DFT results

formula; symmetry; theory; remark; formation energy [eV per atom]
HgZnCdSe3; Cc; PET-OMat-S (machine-learned potential); -; -0.50
Ge6S3Se2Te; C2/m; r2SCAN meta-GGA; -; -0.13
Nb5Cr; P4/mmm; PET-OMat-S (machine-learned potential); -; 0.05
HgBe5S3Se3; P3m1; HSE06 hybrid DFT; -; -0.84
GaSbS2; P2/c; r2SCAN+rVV10; doubtful: it includes the strain energy of another functional's geometry; -0.50
AgAlB4; P6/mmm; r2SCAN meta-GGA; -; 0.15
MgCuP; P4/nmm; DFT (PBEsol); -; -0.45
HfW2S2Se4; P3m1; SCAN+rVV10; doubtful: it includes the strain energy of another functional's geometry; -0.69
zinc silicon nitride; I-42d; DFT (PBEsol); -; -0.92
Au2GeSb; R-3m; HSE06 hybrid DFT; -; 0.11
CaPbSe2; P4/mmm; MACE-MPA-0 (machine-learned potential); -; -1.30
ScTiCu4In2; P4/mmm; SCAN; -; -0.31
Cd2MgSeTe2; C2; r2SCAN meta-GGA; -; -0.69
Pd2AgSn2; P3m1; LAK; doubtful: it includes the strain energy of another functional's geometry; -0.20
Ir3SnPb2; R32; AM05; -; 0.15
MoRh; P4/mmm; PET-OMAD-S (machine-learned potential); -; -0.19
Li2MgHgSb2; P-4m2; DFT-LDA; -; -0.45
Mg7Ga; P-6m2; PET-MAD-S 1.6 (machine-learned potential); -; -0.02
PtAs; P-3m1; RPA@r2SCAN; -; -0.32
ordered Ba0.5Ca0.5Eu2; P4/mmm; r2SCAN meta-GGA; -; -0.01
Hf3FeRh2; P4/mmm; SevenNet-0 (machine-learned potential); doubtful: it relaxed to a cell whose proportions differ from the given one's by over 8%; -0.74
Hf2Ta2CN3; P3m1; SG4; -; -1.33
ordered Mg0.5Hg0.25Zn0.25S; P-4m2; DFT (PBEsol); -; -0.95
TlInSe2O6F2; Pm; SevenNet-l3i5 (machine-learned potential); -; -1.20